Calculated properties

Calculations on an individual N atom on the (111) surface of Cu with transition-state theory on RPBE with r2SCAN+rVV10's prefactor (remark: the same calculation in r2SCAN+rVV10 missed its lab check on barriers) yield a jump rate per path along the easiest diffusion direction at 25 °C of 2.4e+08 s⁻¹, a jump rate per path along the easiest diffusion direction at 100 °C of 2.1e+09 s⁻¹, a jump rate per path along the easiest diffusion direction at 250 °C of 2.4e+10 s⁻¹ and a jump rate per path along the easiest diffusion direction at 400 °C of 9.6e+10 s⁻¹.